At the HSE level, LT-TiPtGe (biaxial ε_∥ = +1.6%, (001) plane) shows a calculated band gap of 1.5 eV.
According to r²SCAN, La3MnSb in P4mm has a density of states within about 0.2 eV of the Fermi level of 0.635 states/eV per atom.
At the SCAN level, Nb4CuSn in I422 (with the lattice vectors of Nb4CuGa) shows a density of states within about 0.2 eV of the Fermi level of 0.705 states/eV per atom.
According to WC, CsKPdCl4 in Pmmm (+3% biaxial strain in the (001) plane, other dimensions held) has a calculated smallest direct gap of 1.599 eV.
According to r²SCAN+D3(BJ), Ta2W2S7Se in P3m1 (remark: without LO-TO splitting) has a highest zone-center phonon of 424 cm⁻¹.
At the PET-OMat-S (machine-learned potential) level, GaAl4N2P3 in I-4m2 ((001) in-plane biaxial strain of -3.6%, no out-of-plane cell relaxation) shows an energy relative to the unstrained cell of 35.10 meV/atom and a mean in-plane stress, positive in tension of -10.52 GPa.
According to DFT-LDA, ScHfGa6 in P4/mmm has a formation energy of -0.5 eV per atom.
At the GGA-PBEsol level, ordered Mg0.25Cd0.75Te in P3m1 (+2% uniaxial deformation along [1-100], cell otherwise fixed) shows an energy relative to the unstrained cell of 2.439 meV/atom and a uniaxial stress, positive in tension of 1.140 GPa.
According to GGA-PBEsol, PtSiS in Pca21 (under an applied pressure of 15 GPa) has a calculated smallest direct gap of 1.968 eV.
According to r²SCAN, CoPd8 in I4/mmm has a bulk modulus of 180 GPa.
At the r²SCAN level, Nb4Ru in I4/m shows a density of 9.225 g/cm³, a mean distance to the nearest neighbour of 2.783 Å, a lattice constant a of 7.244 Å, a lattice constant c of 3.243 Å and a mean distance from the Nb site to its 12 nearest neighbours of 2.949 Å.
At the HSE level, VNiAs in P-62m (remark: doubtful: it includes the strain energy of another functional's geometry) shows a formation energy of -0.5 eV per atom.